| crystal | symmetry | system | theory | remark | result |
|---|---|---|---|---|---|
| Ge3Bi10Se2Te21 | P3 | far pair | B3LYP | doubtful: it includes the strain energy of another functional's geometry | interaction energy of the pair (negative for attraction) -0.156 eV |
| InGa2AlO6 | C2/c | (001) facet, 10.4 Å film | DFT-HSE06 | - | ionization potential 7.66 eV |
| MgPd2Sb | Fm-3m | (110) surface, 9.1 Å film | DFT-PBEsol | - | work function 4.31 eV |
| V2W | P6_3/mmc | (10-10) facet, 12.7 Å film | DFT (LDA) | - | density of states within about 0.2 eV of the Fermi level 0.938 states/eV per atom |
| K4SrCd3Bi4 | I-42m | - | DFT-PBEsol | - | bulk modulus 20 GPa |
| Fe13Ge3 | Pm-3m | silver substituting for iron (site 2 of 4), 1 in 26 | SevenNet-l3i5 (machine-learned potential) | - | substitution energy 1.84 eV |
| CsAgCl2 | P4/nmm | neutral Ag vacancy, 32-atom cell | r2SCAN0 | doubtful | net spin moment of the cell 1 μB |
| rock-salt titanium nitride | - | lithium substituting for titanium, 1 in 16 | DFT-r2SCAN | - | density of states within about 0.4 eV of the Fermi level 0.390 states/eV per atom |
| Ni3In | P6_3/mmc | calcium substituting for indium, 1 in 6 | PET-OMat-S (machine-learned potential) | - | substitution energy 0.78 eV |
| MnFe2Al | F-43m | neutral missing manganese atom, 32-atom cell | DFT-HSE06 | - | density of states within about 0.4 eV of the Fermi level 0.354 states/eV per atom; spin polarisation near the Fermi level -8.99 %; net spin moment of the cell 19.86 μB; largest spin moment on one atom 3.752 μB |
| Zr3TiAs4 | P3m1 | (11-20) surface, 9.3 Å film | DFT (LDA) | - | density of states within about 0.2 eV of the Fermi level 0.633 states/eV per atom |
| RuNiSi | Pnma | - | DFT-r2SCAN | - | density of states within about 0.4 eV of the Fermi level 0.772 states/eV per atom |
| Au3In3Sn | R-3 | (10-11) surface, 13.1 Å film | DFT-HSE06 | - | calculated band gap 0.00 eV |
| VPd2Au2 | I4/mmm | (110) facet, 7.8 Å film | DFT-r2SCAN | - | work function 4.89 eV |
| V7Rh | I4/mmm | molybdenum substituting for vanadium (next to 1 Rh and 13 V), 1 in 28 | DFT-r2SCAN | - | lattice constant a 4.216 Å; lattice constant c 11.93 Å; mean distance from the doped site to its 14 nearest neighbours 2.758 Å; change in volume per atom 0.621 % |
| Ni2Pt2Al3Si5 | Fmm2 | - | DFT-PBEsol | doubtful | density of states within about 0.4 eV of the Fermi level 0.254 states/eV per atom |
| LaYAsSb | R3m | (11-20) facet, 8.6 Å film | r2SCAN+SOC | - | ionization potential 3.77 eV |
| BaAlSnH | P3m1 | (11-20) facet, 11.4 Å film | DFT-HSE06 | - | electron affinity 3.22 eV |
| Sc8Ru2Al | Cm | tungsten substituting for scandium (5-fold site), 1 in 24 | PET-OMat-S (machine-learned potential) | - | substitution energy 1.74 eV |
| boron monoselenide (BSe) | P-3m1 | two-dimensional structure, 2 layers | EV93 | - | electron effective mass 0.38 m_e |
| Pd2SnP | Pnma | (100) facet, 13.8 Å film | PET-MAD-S 1.6 (machine-learned potential) | - | surface energy 0.86 J/m2 |
| Pt4NiAg | P4/mmm | (110) facet, 7.8 Å film | DFT (LDA) | doubtful: it includes the strain energy of another functional's geometry | surface energy 2.57 J/m2 |
| HfZrZn4 | Immm | (100) facet, 8.5 Å film | DFT-PBEsol | - | work function 4.48 eV |
| Y2Ni4AlSi3 | P-4m2 | neutral Al-on-Y antisite, 30-atom cell | DFT-r2SCAN | - | density of states within about 0.4 eV of the Fermi level 0.537 states/eV per atom |